1. In$_5$AlAs$_4$Sb$_2$ [P1], neutral aluminum on the arsenic site (site 2 of 4), 24-atom supercell, referenced to the pure elements: optB88-vdW (remark: doubtful: it includes the strain energy of another functional's geometry) defect formation energy 1.9 eV
2. Ti$_3$Cu$_3$S$_8$ [R$\bar{3}$m], neutral titanium on the copper site (4-fold site), 28-atom supercell, referenced to the pure elements: DFT (PBEsol) defect formation energy -1.7 eV
3. Ga3Al5P2As6 [R3m], neutral H interstitial, 48-atom cell, from the pure elements: DFT (PBEsol) defect formation energy 1.4 eV
4. cubic double perovskite Ba$_2$ZnUO$_6$, neutral zinc on the barium site, 30-atom supercell, referenced to the pure elements: SevenNet-l3i5 (machine-learned potential) defect formation energy 4.4 eV
5. In$_4$Al$_3$AsSb$_6$ [Cm], neutral indium vacancy (site 2 of 4), 42-atom supercell, referenced to the pure elements: MACE-MPA-0 (machine-learned potential) defect formation energy 1.2 eV
6. AuCoS$_2$ [P2/c], neutral sulfur on the gold site, 32-atom supercell, referenced to the pure elements: r2SCAN+rVV10+SOC (remark: doubtful: it includes the strain energy of another functional's geometry) defect formation energy 0.7 eV
7. Mo4S4SeTe3 [Cm], neutral Te-on-Mo antisite (next to 4 S and 2 Te), 24-atom cell, from the pure elements: r2SCAN+D3(BJ) defect formation energy 5.2 eV
8. Au$_2$Zn$_2$In [I4/mmm], neutral gold on the zinc site, 25-atom supercell, referenced to the pure elements: r2SCAN+SOC (remark: doubtful: it includes the strain energy of another functional's geometry) defect formation energy 0.2 eV
9. Mg$_3$Rh$_3$In [R$\bar{3}$m], neutral indium interstitial, 28-atom supercell, referenced to the pure elements: hybrid DFT (HSE06) (remark: doubtful: it includes the strain energy of another functional's geometry) defect formation energy -0.8 eV
10. Ga6P2AsSb3 [P1], neutral Ga vacancy (site 1 of 6), 24-atom cell, from the pure elements: DFT (r2SCAN) (remark: doubtful) defect formation energy 3.1 eV
11. MgZnSe$_2$ [Cm], neutral selenium vacancy (site 2 of 8), 32-atom supercell, referenced to the pure elements: DFT (LDA) (remark: doubtful: it includes the strain energy of another functional's geometry) defect formation energy 3.9 eV
12. HfFe6Ga6 [Immm], neutral Hf-on-Ga antisite (site 1 of 3), 26-atom cell, from the pure elements: BEEF-vdW (remark: doubtful: it includes the strain energy of another functional's geometry) defect formation energy -0.2 eV
13. ZnAl$_2$SnO$_6$ [R3], neutral oxygen vacancy (site 1 of 2), 40-atom supercell, referenced to the pure elements: DFT (PBEsol) defect formation energy 5.3 eV
14. Ta$_4$Nb$_3$V [P4/mmm], neutral niobium vacancy (14-fold site), 32-atom supercell, referenced to the pure elements: optB88-vdW (remark: doubtful: it includes the strain energy of another functional's geometry) defect formation energy 2.7 eV
15. Ag$_4$Al$_3$ [R3m], neutral silver interstitial, Al-rich environment, 28 atoms per supercell: DFT (LDA) (remark: doubtful: it includes the strain energy of another functional's geometry) defect formation energy 2.8 eV
16. MgZn$_5$S$_5$Se [R3m], neutral sulfur vacancy (site 4 of 5), 36-atom supercell, referenced to the pure elements: AM05 (remark: doubtful: it includes the strain energy of another functional's geometry) defect formation energy 3.8 eV